DFT results

According to DFT (PBE), a neutral In antisite on the S site (next to 3 Al) in a sheet of CdInAlS₄ (28-atom cell, from the pure elements) has an energy of formation of 4.00 eV. At the PET-OMat-S (machine-learned potential) level, a neutral Al monovacancy (site 5 of 5) in GaAl₅P₆ [P3m1] (36-atom cell, from the pure elements) shows an energy of formation of 4.90 eV. At the r2SCAN meta-GGA level, a neutral Hg vacancy in KHg2 [Imma] (24-atom cell, K-rich) shows an energy of formation of 0.04 eV. At the PET-OMat-S (machine-learned potential) level, a neutral native Ge interstitial in ordered Sn₀.₅Ge₀.₅ [P-3m1] (36-atom cell, Ge-rich) shows an energy of formation of 0.55 eV. At the DFT (PBE) level, a neutral C antisite on the N site (site 3 of 3) in Zr₆CN₃ [R3] (30-atom cell, from the pure elements) shows an energy of formation of 1.85 eV. According to r2SCAN meta-GGA, a neutral O monovacancy (4-fold site) in lanthanum yttriate [P3m1] (30-atom cell, from the pure elements) has an energy of formation of 7.08 eV. According to DFT-LDA, a neutral native As interstitial in In₆P₃As₂Sb [P1] (24-atom cell, from the pure elements) (remark: doubtful: it includes the strain energy of another functional's geometry) has an energy of formation of 2.56 eV. According to PET-OMAD-S (machine-learned potential), a neutral Te monovacancy (site 1 of 5) in a sheet of ordered GeSb₂Se₁.₅Te₂.₅ (28-atom cell, from the pure elements) has an energy of formation of 1.24 eV. At the DFT (PBEsol) level, a neutral Na monovacancy in sodium iodide [Fm-3m] (32-atom cell, Na-rich) shows an energy of formation of 3.65 eV. At the PET-OMat-S (machine-learned potential) level, a neutral Bi vacancy in Bi2O2Se [I4/mmm] (25-atom cell, from the pure elements) shows an energy of formation of 3.89 eV. According to DFT (PBE), a neutral N monovacancy (next to 4 Nb, 1 Ti and 1 Zr) in ZrTiNbN₃ [I4mm] (under -1% of biaxial strain in the (001) plane, 30-atom cell, from the pure elements) has an energy of formation of 1.76 eV. According to PET-OMat-S (machine-learned potential), a neutral Cr antisite on the Li site in LiCrAsBr [P3m1] (36-atom cell, from the pure elements) has an energy of formation of 2.17 eV. According to PET-OMat-S (machine-learned potential), a neutral Pt monovacancy (next to 11 Pt and 1 Ti) in TiPt₈ [I4/mmm] (27-atom cell, Pt-rich) has an energy of formation of 1.55 eV. According to SevenNet-l3i5+D3(BJ) (machine-learned potential), a neutral native O interstitial in ordered Sn₀.₅Si₀.₅O₂ [C222₁] (24-atom cell, from the pure elements) has an energy of formation of 1.45 eV. According to DFT (PBEsol), a neutral Ge monovacancy (site 1 of 2) in SnGeSiN₄ [Pm] (28-atom cell, from the pure elements) has an energy of formation of 9.12 eV. According to DFT (PBEsol), a neutral W monovacancy in lead tungsten oxide [C2/c] (24-atom cell, from the pure elements) (remark: doubtful: it includes the strain energy of another functional's geometry) has an energy of formation of 12.89 eV. According to PET-OMat-S+D3(BJ) (machine-learned potential), a neutral Mg monovacancy in ordered Mg₀.₅Zn₀.₅Se [P3m1] (36-atom cell, from the pure elements) has an energy of formation of 4.54 eV. According to vdW-DF-C09, a neutral Se monovacancy (site 4 of 4) in ordered Hf₀.₇₅Zr₀.₂₅Se₂ [P2/m] (24-atom cell, from the pure elements) (remark: doubtful: it includes the strain energy of another functional's geometry) has an energy of formation of 4.05 eV. At the PET-OMat-S (machine-learned potential) level, the neutral H interstitial in TiNbCN [R3m] (28-atom cell, from the pure elements) shows an energy of formation of 1.55 eV. At the DFT (PBEsol) level, a neutral O monovacancy (next to 1 Cr and 2 Mn) in CrMnO₄ [Cmmm] (24-atom cell, from the pure elements) shows an energy of formation of 3.17 eV. According to DFT (PBE), a neutral native Cl interstitial in ordered CsCl₀.₅I₀.₅ [R-3m] (28-atom cell, from the pure elements) (remark: doubtful: it includes the strain energy of another functional's geometry) has an energy of formation of 0.83 eV. According to DFT (PBE), a neutral B antisite on the P site (site 2 of 2) in B₃N₂P [Cm] (36-atom cell, from the pure elements) has an energy of formation of -0.06 eV. At the MACE-MPA-0+D3(BJ) (machine-learned potential) level, a neutral Hf monovacancy in ordered Hf₀.₅Zr₀.₅O₂ [Pc] (24-atom cell, from the pure elements) shows an energy of formation of 16.32 eV. According to r2SCAN meta-GGA, the neutral H interstitial in TeSe [C2] (36-atom cell, Se-rich) (remark: doubtful: it includes the strain energy of another functional's geometry) has an energy of formation of 0.95 eV. At the PET-OMat-S (machine-learned potential) level, a neutral N monovacancy (next to 4 Al) in ordered Ga₀.₅Al₀.₅N [P3m1] (under +1.6% of biaxial strain in the (0001) plane, 32-atom cell, from the pure elements) shows an energy of formation of 4.61 eV. According to r2SCAN meta-GGA, a neutral C monovacancy (next to 2 Hf and 4 Ti) in ordered Hf₁.₅Ti₁.₅CN₂ [Cm] (36-atom cell, from the pure elements) has an energy of formation of 2.04 eV. At the PET-OMat-S (machine-learned potential) level, a neutral Si monovacancy (site 1 of 6) in ordered Si₀.₅Ge₀.₅ [Cm] (36-atom cell, Si-rich) shows an energy of formation of 2.70 eV. At the optB88-vdW level, a neutral Nb monovacancy (site 1 of 3) in ordered NbS₁.₅Se₀.₅ [P-6m2] (36-atom cell, from the pure elements) (remark: doubtful: it includes the strain energy of another functional's geometry) shows an energy of formation of 3.93 eV. According to PET-OMat-S+D3(BJ) (machine-learned potential), a neutral Se antisite on the Ga site (site 2 of 2) in γ-gallium monoselenide [R3m] (under -1% of biaxial strain in the (0001) plane, 28-atom cell, Ga-rich) has an energy of formation of 3.78 eV. According to SevenNet-0+D3(BJ) (machine-learned potential), a neutral S antisite on the Se site (site 1 of 3) in ordered SnS₀.₅Se₁.₅ [P3m1] (24-atom cell, from the pure elements) has an energy of formation of -0.20 eV. According to DFT (PBEsol), a neutral Na-on-Ni antisite in Na2NiO2 [P-3m1] (35-atom cell, from the pure elements) has an energy of formation of -0.91 eV. At the PET-OMat-S (machine-learned potential) level, a neutral C antisite on the N site (site 2 of 2) in Zr₄CN₃ [C2/m] (32-atom cell, from the pure elements) shows an energy of formation of 2.17 eV.